First-principles data

Calculations on the initial uptake of MoCl5 after the inhibitor butylphosphonic acid (100 Pa; a full layer wherever it stays) on pristine Mo(110) compared to a-SiO2 with a surface OH density of 4.1 per nm² (precursor partial pressure 10 Pa) with transition-state theory on rev-vdW-DF2//r2SCAN+rVV10 (no better than guessing on published processes) (remark: this method missed its lab check on sticking probabilities; first steps on ideal surfaces, not a film's selectivity; one patch of a glass that a learned potential made; the slab has a lower form; this approach missed its lab check on selectivity; uptake on SiO2 is rough) yield a log10 of the uptake rate on Mo(110) over that on SiO2 (250 °C) of -36.3.